Simulation summary

At the HSE06 on r²SCAN geometries level, an O atom (bonded to 2 Ga and 1 Zn; 3.71 Å from the defect) at interstitial H (charge +1; as a hydroxyl; nearest metals Ga at 2.5 Å, Zn at 2.5 Å, Zn at 2.9 Å, In at 3.1 Å and In at 3.4 Å) in low-density a-InGaZnO4 (ρ = 5.24 g/cm³) (remark: such values missed their lab check; a learned potential made the glass) shows a ¹⁷O quadrupolar coupling constant C_Q of 3.91 MHz.